| Crystal | System | Theory | Remark | Result |
|---|---|---|---|---|
| hydroxylated α-cristobalite SiO2(101) (single silanols, 4.9 OH/nm²) | band of the antisymmetric N-C stretch of CH3 bonded to N (mixed with the rock of CH3 bonded to N; the 3rd highest in wavenumber of 3 such; one mode per cell) at the reacting site after the step Hf-O-H* + SiH(NMe2)3 → Hf-O-SiH(NMe2)2* + HNMe2 (earlier: HfCl4 binds at O-H and loses Cl as HCl, then H2O replaces the grafted group's Cl with OH, releasing HCl (three times)), supercell cross-section 1.6 nm² | DFT-PBEsol | not checked against measurements; the product may have lower forms; rough, from few k-points | per-cell infrared absorption intensity summed over x and y in the surface plane 2.0 km/mol |
| β-Si3N4(0001) with surface densities of 6.0 nm⁻² for NH2 and 6.0 nm⁻² for NH | band of the rock of NH2 bonded to Si (2 modes per cell) at the reacting site before the step N-H* + SiMe3Cl → N-SiMe2Cl* + CH4, supercell cross-section 1.5 nm² | HSE06-D3(BJ) | not checked against measurements; less sure, as it couples to atoms that were held | IR band intensity per simulation cell (electric field along the surface normal) 9.3 km/mol |
| OH-terminated amorphous InGaZnO4 (6.9 OH nm⁻²) | band of the bend of OH bonded to two Zn (mixed with the bend of OH bonded to Ga; the higher in wavenumber of 2 such; one mode per cell) at the reacting site before the step O-H* + O-SiH2(NHtBu)* → (O)2SiH2* + tBuNH2 (earlier: SiH2(NHtBu)2 binds at O-H and loses NHtBu as tBuNH2), supercell cross-section 1.2 nm² | rev-vdW-DF2 | not checked against measurements; one small patch, and a learned potential made the glass | IR band intensity per simulation cell (electric field along the surface normal) 1.3 km/mol |